DFT results

Sb4Sr3Zn3 [I-43d, no. 220] (temperature: 300) was studied in Boltzmann equation in r²SCAN, where its lattice thermal conductivity (κ_xx + κ_yy + κ_zz)/3 at 300 K (r2SCAN, BTE) equals 1.06 W/m·K, its minimum over directions of the lattice thermal conductivity κ_l at 300 K from r2SCAN Boltzmann transport equals 1.06 W/m·K, its lattice thermal conductivity anisotropy ratio κ_max/κ_min at 300 K (BTE, r2SCAN) equals 1.00, its mean fractional phonon linewidth at T = 300 K from r²SCAN Boltzmann transport calculations equals 2.86 % and its off-diagonal share of the lattice thermal conductivity at 300 K from r2SCAN Boltzmann transport equals 21.75 %. Al4N8Si3 [R3m, no. 160] (temperature: 300, grain: 20) was studied in Boltzmann equation in r²SCAN, where its lattice thermal conductivity (κ_xx + κ_yy + κ_zz)/3 at 300 K (r2SCAN, BTE) equals 90.74 W/m·K, its minimum over directions of the lattice thermal conductivity κ_l at 300 K from r2SCAN Boltzmann transport equals 88.10 W/m·K, its lattice thermal conductivity anisotropy ratio κ_max/κ_min at 300 K (BTE, r2SCAN) equals 1.04, its mean fractional phonon linewidth at T = 300 K from r²SCAN Boltzmann transport calculations equals 0.23 %, its off-diagonal share of the lattice thermal conductivity at 300 K from r2SCAN Boltzmann transport equals 0.62 % and its r2SCAN orientationally averaged lattice thermal conductivity κ_lat for 20 nm grains at 300 K equals 14.8 W/m·K. GeSbScTe4 [Pnma, no. 62] (temperature: 300) was studied in Boltzmann equation in r²SCAN, where its lattice thermal conductivity (κ_xx + κ_yy + κ_zz)/3 at 300 K (r2SCAN, BTE) equals 1.19 W/m·K, its minimum over directions of the lattice thermal conductivity κ_l at 300 K from r2SCAN Boltzmann transport equals 0.80 W/m·K, its lattice thermal conductivity anisotropy ratio κ_max/κ_min at 300 K (BTE, r2SCAN) equals 2.45, its mean fractional phonon linewidth at T = 300 K from r²SCAN Boltzmann transport calculations equals 2.26 % and its off-diagonal share of the lattice thermal conductivity at 300 K from r2SCAN Boltzmann transport equals 14.09 %. AlBe2CuS4 [I-4, no. 82] (temperature: 300, grain: 20) was studied in Boltzmann equation in r²SCAN, where its lattice thermal conductivity (κ_xx + κ_yy + κ_zz)/3 at 300 K (r2SCAN, BTE) equals 15.60 W/m·K, its minimum over directions of the lattice thermal conductivity κ_l at 300 K from r2SCAN Boltzmann transport equals 15.59 W/m·K, its lattice thermal conductivity anisotropy ratio κ_max/κ_min at 300 K (BTE, r2SCAN) equals 1.00, its mean fractional phonon linewidth at T = 300 K from r²SCAN Boltzmann transport calculations equals 0.94 %, its off-diagonal share of the lattice thermal conductivity at 300 K from r2SCAN Boltzmann transport equals 0.72 % and its r2SCAN orientationally averaged lattice thermal conductivity κ_lat for 20 nm grains at 300 K equals 2.9 W/m·K. Within Boltzmann equation in r²SCAN, Al2MgN4Si [Pmn21, no. 31] (temperature: 300) is found to have a lattice thermal conductivity (κ_xx + κ_yy + κ_zz)/3 at 300 K (r2SCAN, BTE) of 103.77 W/m·K, a lattice thermal conductivity along the least conductive direction at 300 K (r2SCAN) of 101 W/m·K, a lattice thermal conductivity anisotropy ratio κ_max/κ_min at 300 K (BTE, r2SCAN) of 1.07, a mean fractional phonon linewidth at T = 300 K from r²SCAN Boltzmann transport calculations of 0.30 % and an off-diagonal share of the lattice thermal conductivity at 300 K from r2SCAN Boltzmann transport of 0.00 %. Al4C4Ca3Mg3O4 [R-3m, no. 166] (temperature: 300, grain: 20) was studied in Boltzmann equation in r²SCAN, where its lattice thermal conductivity (κ_xx + κ_yy + κ_zz)/3 at 300 K (r2SCAN, BTE) equals 6.36 W/m·K, its minimum over directions of the lattice thermal conductivity κ_l at 300 K from r2SCAN Boltzmann transport equals 5.45 W/m·K, its lattice thermal conductivity anisotropy ratio κ_max/κ_min at 300 K (BTE, r2SCAN) equals 1.25, its mean fractional phonon linewidth at T = 300 K from r²SCAN Boltzmann transport calculations equals 2.41 %, its off-diagonal share of the lattice thermal conductivity at 300 K from r2SCAN Boltzmann transport equals 13.21 % and its r2SCAN orientationally averaged lattice thermal conductivity κ_lat for 20 nm grains at 300 K equals 4.2 W/m·K. C3Lu4 [I-43d, no. 220] (temperature: 300) was studied in Boltzmann equation in r²SCAN, where its lattice thermal conductivity (κ_xx + κ_yy + κ_zz)/3 at 300 K (r2SCAN, BTE) equals 5.25 W/m·K, its minimum over directions of the lattice thermal conductivity κ_l at 300 K from r2SCAN Boltzmann transport equals 5.25 W/m·K, its lattice thermal conductivity anisotropy ratio κ_max/κ_min at 300 K (BTE, r2SCAN) equals 1.00, its mean fractional phonon linewidth at T = 300 K from r²SCAN Boltzmann transport calculations equals 1.40 % and its off-diagonal share of the lattice thermal conductivity at 300 K from r2SCAN Boltzmann transport equals 8.99 %. SbTe2 [P21/c, no. 14] (temperature: 300) was studied in Boltzmann equation in r²SCAN+rVV10, where its lattice thermal conductivity (κ_xx + κ_yy + κ_zz)/3 at 300 K (r2SCAN, BTE) equals 1.01 W/m·K, its minimum over directions of the lattice thermal conductivity κ_l at 300 K from r2SCAN Boltzmann transport equals 0.29 W/m·K, its lattice thermal conductivity anisotropy ratio κ_max/κ_min at 300 K (BTE, r2SCAN) equals 6.95, its mean fractional phonon linewidth at T = 300 K from r²SCAN Boltzmann transport calculations equals 3.22 % and its off-diagonal share of the lattice thermal conductivity at 300 K from r2SCAN Boltzmann transport equals 14.63 %. Ca9Mg2Si2Te7 [I4/mmm, no. 139] (temperature: 300) was studied in Boltzmann equation in r²SCAN, where its lattice thermal conductivity (κ_xx + κ_yy + κ_zz)/3 at 300 K (r2SCAN, BTE) equals 3.67 W/m·K, its mean phonon Γ/ω (r2SCAN, 300 K) equals 2.0 % and its off-diagonal share of the lattice thermal conductivity at 300 K from r2SCAN Boltzmann transport equals 5.88 %. PtS4Se4Sn3 [P-3m1, no. 164] (temperature: 300) was studied in Boltzmann equation in r²SCAN+rVV10, where its lattice thermal conductivity (κ_xx + κ_yy + κ_zz)/3 at 300 K (r2SCAN, BTE) equals 12.54 W/m·K, its average frequency-normalised phonon broadening at 300 K from r2SCAN including dispersion interactions equals 1.5 % and its off-diagonal share of the lattice thermal conductivity at 300 K from r2SCAN Boltzmann transport equals 1.39 %. Within Boltzmann equation in r²SCAN+rVV10, CdSb4Zn [P41, no. 76] (temperature: 300) is found to have a lattice thermal conductivity (κ_xx + κ_yy + κ_zz)/3 at 300 K (r2SCAN, BTE) of 3.77 W/m·K, a minimum over directions of the lattice thermal conductivity κ_l at 300 K from r2SCAN Boltzmann transport of 3.14 W/m·K, a lattice thermal conductivity anisotropy ratio κ_max/κ_min at 300 K (BTE, r2SCAN) of 1.30, a mean fractional phonon linewidth at T = 300 K from r²SCAN Boltzmann transport calculations of 1.44 % and an off-diagonal share of the lattice thermal conductivity at 300 K from r2SCAN Boltzmann transport of 2.31 %. KN8Si4TaW [Pmm2, no. 25] (temperature: 300) was studied in Boltzmann equation in r²SCAN, where its lattice thermal conductivity (κ_xx + κ_yy + κ_zz)/3 at 300 K (r2SCAN, BTE) equals 49.00 W/m·K, its lattice thermal conductivity along the least conductive direction at 300 K (r2SCAN) equals 1.98 W/m·K, its r2SCAN anisotropy ratio (max/min) of the lattice thermal conductivity κ_L at 300 K equals 36.9, its mean phonon Γ/ω (r2SCAN, 300 K) equals 0.8 % and its off-diagonal share of the lattice thermal conductivity at 300 K from r2SCAN Boltzmann transport equals 0.99 %. MgN6Zr4 [C2/m, no. 12] (temperature: 300) was studied in Boltzmann equation in r²SCAN, where its lattice thermal conductivity (κ_xx + κ_yy + κ_zz)/3 at 300 K (r2SCAN, BTE) equals 5.02 W/m·K, its minimum over directions of the lattice thermal conductivity κ_l at 300 K from r2SCAN Boltzmann transport equals 4.08 W/m·K, its lattice thermal conductivity anisotropy ratio κ_max/κ_min at 300 K (BTE, r2SCAN) equals 1.43, its mean fractional phonon linewidth at T = 300 K from r²SCAN Boltzmann transport calculations equals 4.03 % and its off-diagonal share of the lattice thermal conductivity at 300 K from r2SCAN Boltzmann transport equals 11.83 %. Ga3N3OZn [R3m, no. 160] (temperature: 300, grain: 20) was studied in Boltzmann equation in r²SCAN, where its lattice thermal conductivity (κ_xx + κ_yy + κ_zz)/3 at 300 K (r2SCAN, BTE) equals 59.24 W/m·K, its minimum over directions of the lattice thermal conductivity κ_l at 300 K from r2SCAN Boltzmann transport equals 46.43 W/m·K, its lattice thermal conductivity anisotropy ratio κ_max/κ_min at 300 K (BTE, r2SCAN) equals 1.41, its mean fractional phonon linewidth at T = 300 K from r²SCAN Boltzmann transport calculations equals 0.55 %, its off-diagonal share of the lattice thermal conductivity at 300 K from r2SCAN Boltzmann transport equals 1.29 % and its r2SCAN orientationally averaged lattice thermal conductivity κ_lat for 20 nm grains at 300 K equals 11.3 W/m·K. Al2Ba3Sb4 [Pnnm, no. 58] (temperature: 300) was studied in Boltzmann equation in r²SCAN, where its lattice thermal conductivity (κ_xx + κ_yy + κ_zz)/3 at 300 K (r2SCAN, BTE) equals 2.00 W/m·K, its minimum over directions of the lattice thermal conductivity κ_l at 300 K from r2SCAN Boltzmann transport equals 1.37 W/m·K, its lattice thermal conductivity anisotropy ratio κ_max/κ_min at 300 K (BTE, r2SCAN) equals 2.10, its mean fractional phonon linewidth at T = 300 K from r²SCAN Boltzmann transport calculations equals 1.39 % and its off-diagonal share of the lattice thermal conductivity at 300 K from r2SCAN Boltzmann transport equals 5.91 %. Within Boltzmann equation in r²SCAN, low-temperature 2H-BaMnO3 (temperature: 300) (remark: without scattering by spins) is found to have a lattice thermal conductivity (κ_xx + κ_yy + κ_zz)/3 at 300 K (r2SCAN, BTE) of 10.70 W/m·K, a lattice thermal conductivity along the least conductive direction at 300 K (r2SCAN) of 1.98 W/m·K and a r2SCAN anisotropy ratio (max/min) of the lattice thermal conductivity κ_L at 300 K of 14.2. Experimentally, Al2BeO4 (olivine, Pnma) has a thermal conductivity of 23 W/(m K) (single crystal). Al2BeO4 [Fd-3m, no. 227] (temperature: 300, grain: 20) was studied in Boltzmann equation in r²SCAN, where its lattice thermal conductivity (κ_xx + κ_yy + κ_zz)/3 at 300 K (r2SCAN, BTE) equals 34.96 W/m·K, its minimum over directions of the lattice thermal conductivity κ_l at 300 K from r2SCAN Boltzmann transport equals 34.96 W/m·K, its lattice thermal conductivity anisotropy ratio κ_max/κ_min at 300 K (BTE, r2SCAN) equals 1.00, its mean fractional phonon linewidth at T = 300 K from r²SCAN Boltzmann transport calculations equals 0.54 %, its off-diagonal share of the lattice thermal conductivity at 300 K from r2SCAN Boltzmann transport equals 2.61 % and its r2SCAN orientationally averaged lattice thermal conductivity κ_lat for 20 nm grains at 300 K equals 12.5 W/m·K. spinel MgO4Rh2 (temperature: 300) was studied in Boltzmann equation in r²SCAN, where its lattice thermal conductivity (κ_xx + κ_yy + κ_zz)/3 at 300 K (r2SCAN, BTE) equals 55.81 W/m·K, its minimum over directions of the lattice thermal conductivity κ_l at 300 K from r2SCAN Boltzmann transport equals 55.81 W/m·K, its lattice thermal conductivity anisotropy ratio κ_max/κ_min at 300 K (BTE, r2SCAN) equals 1.00, its mean fractional phonon linewidth at T = 300 K from r²SCAN Boltzmann transport calculations equals 0.46 % and its off-diagonal share of the lattice thermal conductivity at 300 K from r2SCAN Boltzmann transport equals 0.69 %. Within Boltzmann equation in r²SCAN, O3TiV [R-3, no. 148] (temperature: 300) (remark: without scattering by spins) is found to have a lattice thermal conductivity (κ_xx + κ_yy + κ_zz)/3 at 300 K (r2SCAN, BTE) of 14.85 W/m·K, a minimum over directions of the lattice thermal conductivity κ_l at 300 K from r2SCAN Boltzmann transport of 13.91 W/m·K and a lattice thermal conductivity anisotropy ratio κ_max/κ_min at 300 K (BTE, r2SCAN) of 1.20. K2CdZn2GeTe6 [C2/c] (temperature: 300) was studied in Boltzmann equation in r²SCAN, where its lattice thermal conductivity (κ_xx + κ_yy + κ_zz)/3 at 300 K (r2SCAN, BTE) equals 0.28 W/m·K, its minimum over directions of the lattice thermal conductivity κ_l at 300 K from r2SCAN Boltzmann transport equals 0.18 W/m·K, its lattice thermal conductivity anisotropy ratio κ_max/κ_min at 300 K (BTE, r2SCAN) equals 1.83, its mean phonon Γ/ω (r2SCAN, 300 K) equals 6.9 % and its r2SCAN coherence fraction κ_C/(κ_P + κ_C) at 300 K equals 57 %. Within Boltzmann equation in r²SCAN, LuP2Ta [P63/mmc, no. 194] (temperature: 300) (remark: without scattering by electrons; metallic, and in good metals electrons carry most of the heat; the lattice part leaves out scattering by electrons, so may be too high) is found to have a lattice thermal conductivity (κ_xx + κ_yy + κ_zz)/3 at 300 K (r2SCAN, BTE) of 35.38 W/m·K, a minimum over directions of the lattice thermal conductivity κ_l at 300 K from r2SCAN Boltzmann transport of 28.51 W/m·K and a lattice thermal conductivity anisotropy ratio κ_max/κ_min at 300 K (BTE, r2SCAN) of 1.36. Within Boltzmann equation in r²SCAN, CdCuScTe4Tl2 [Cm, no. 8] is found to have a lattice thermal conductivity (κ_xx + κ_yy + κ_zz)/3 at 300 K (r2SCAN, BTE) of 0.33 W/m·K, a minimum over directions of the lattice thermal conductivity κ_l at 300 K from r2SCAN Boltzmann transport of 0.22 W/m·K, a lattice thermal conductivity anisotropy ratio κ_max/κ_min at 300 K (BTE, r2SCAN) of 2.40, a mean fractional phonon linewidth at T = 300 K from r²SCAN Boltzmann transport calculations of 6.39 % and an off-diagonal share of the lattice thermal conductivity at 300 K from r2SCAN Boltzmann transport of 29.63 %. AuCuTe4W [P-42c, no. 112] (temperature: 300) was studied in Boltzmann equation in r²SCAN, where its lattice thermal conductivity (κ_xx + κ_yy + κ_zz)/3 at 300 K (r2SCAN, BTE) equals 1.65 W/m·K, its minimum over directions of the lattice thermal conductivity κ_l at 300 K from r2SCAN Boltzmann transport equals 1.38 W/m·K, its lattice thermal conductivity anisotropy ratio κ_max/κ_min at 300 K (BTE, r2SCAN) equals 1.57, its mean fractional phonon linewidth at T = 300 K from r²SCAN Boltzmann transport calculations equals 2.05 % and its off-diagonal share of the lattice thermal conductivity at 300 K from r2SCAN Boltzmann transport equals 3.43 %. Mg2HgCdS4 [P-42m] (temperature: 300) was studied in Boltzmann equation in r²SCAN, where its lattice thermal conductivity (κ_xx + κ_yy + κ_zz)/3 at 300 K (r2SCAN, BTE) equals 3.78 W/m·K, its lattice thermal conductivity along the least conductive direction at 300 K (r2SCAN) equals 2.40 W/m·K, its r2SCAN anisotropy ratio (max/min) of the lattice thermal conductivity κ_L at 300 K equals 1.9, its mean phonon Γ/ω (r2SCAN, 300 K) equals 2.2 % and its off-diagonal share of the lattice thermal conductivity at 300 K from r2SCAN Boltzmann transport equals 3.44 %.